First-principles data

* orthorhombic IrHgBi₂O₈ (Cmmm): r2SCAN average volume per atom 14 Å³ per atom
* orthorhombic Au₅Pd₆As (Immm): r2SCAN 450 nm reflectance 52 %, 550 nm reflectance 58 %, 633 nm reflectance 62 %, 650 nm reflectance 62 %
* monoclinic N₂SeS₂O₂ (C2/c): r2SCAN+rVV10 hole effective mass at 8° from [101̄] 0.83 mₑ, hole effective mass at 30° from the normal to the ab plane 1.6 mₑ, mh* (∥ b) 3.3 mₑ
* monoclinic NpSr₂Cs₂S₆ (C2/m): r2SCAN+rVV10 average volume per atom 33 Å³ per atom
* tetragonal PaTmN₂Se (I4mm): r2SCAN electron effective mass 1.60 mₑ
* C14H16N2O2 (C2/c): r2SCAN+rVV10 average atomic basin volume of carbon from Bader analysis 10.3 Å³, average atomic basin volume of hydrogen from Bader analysis 5.6 Å³, average atomic basin volume of oxygen from Bader analysis 12.6 Å³, average atomic basin volume of nitrogen from Bader analysis 16.0 Å³
* orthorhombic Sn₃Ag₂Ca₂ (Cmcm): r2SCAN mean imaginary dielectric constant ε₂ due to interband transitions at wavelengths of 800 to 2500 nm 14
* trigonal Al₃LaBr₁₂ (P3₁21): r2SCAN+rVV10 lanthanum electric field gradient (Vzz) -4.17 ×10²¹ V/m², (Vxx − Vyy)/Vzz at the La site 0.93, magnitude of e²qQ/h at the La site 20.8 MHz, highest zero-field quadrupole resonance frequency of the La nuclei 4.04 MHz
* rhombohedral PuTlSe₂ (R3̄m): r2SCAN+rVV10 formation energy from the elements -1.4 eV/atom
* LiNbSiO5 (C2/c): r2SCAN average volume per atom 12 Å³ per atom
* tetragonal Ga₃Zn₄Ca₂Si (P4̄m2): r2SCAN formation energy from the elements -0.4 eV/atom
* orthorhombic Co₂FeScSb₂ (Pmn2₁): r2SCAN electron occupation of the 3d subshell per scandium atom 2.0, DOS-weighted average of E − EF over occupied Sc 3d states -1.99 eV, electron occupation of the 3d subshell per iron atom 6.6, DOS-weighted average of E − EF over occupied Fe 3d states -3.08 eV, electron occupation of the 3d subshell per cobalt atom 8.1, DOS-weighted average of E − EF over occupied Co 3d states -1.58 eV
* tetragonal AlGaHgTe₄ (I4̄): r2SCAN+rVV10 shortest Al–Te distance 2.63 Å, shortest Ga–Te distance 2.64 Å, shortest Hg–Te distance 2.83 Å
* tetragonal Ga₂InTe₄ (I4̄2m): r2SCAN+rVV10 N(EF) with SOC 0.34 per eV per atom
* orthorhombic BiY₅Sb₄ (Immm): r2SCAN+rVV10 density of states at the Fermi level 0.11 per eV per atom
* orthorhombic Nb₃TiHf (Cmcm): r2SCAN net magnetization 0.0 μB per atom
* Y2SnSe4 (C2/m): r2SCAN+rVV10 energy above the ground-state hull 70 meV per atom, cohesive energy (E_coh) 4.91 eV/atom, mass density 4.97 g/cm^3, E_form (SOC) -1.628 eV/atom
* monoclinic Li₂Cu₃Se₄O₁₄ (C2/c): r2SCAN+U formation energy from the elements -1.1 eV/atom
* double perovskite EuNaCs₂F₆: r2SCAN average atomic basin volume of cesium from Bader analysis 33.3 Å³, average atomic basin volume of sodium from Bader analysis 8.2 Å³, average atomic basin volume of europium from Bader analysis 14.7 Å³, average atomic basin volume of fluorine from Bader analysis 16.5 Å³
* tetragonal SnCuAg₂ (P4/mmm): r2SCAN (remark: metallic, and in good metals electrons carry most of the heat) bulk-to-shear modulus ratio 3.72, longitudinal sound velocity 3.73 km/s, transverse wave speed cT 1.66 km/s, average elastic wave velocity vm 1.87 km/s, ΘD 216 K, minimum lattice thermal conductivity 0.59 W/(m K)
* orthorhombic BiSc₄P₂ (Cmcm): r2SCAN density of states at the Fermi level 0.60 per eV per atom
* CsNaAgI3 (P21/m): r2SCAN+rVV10 formation energy from the elements -1.2 eV/atom
* K2Bi2SnSe6 (P-31m): r2SCAN+rVV10 energy above the ground-state hull 37 meV per atom, cohesive energy (E_coh) 3.18 eV/atom, mass density 5.34 g/cm^3, E_form (SOC) -0.704 eV/atom
* orthorhombic Cu₅RhNi₂ (Pbam): r2SCAN mean imaginary dielectric constant ε₂ due to interband transitions at wavelengths of 800 to 2500 nm 67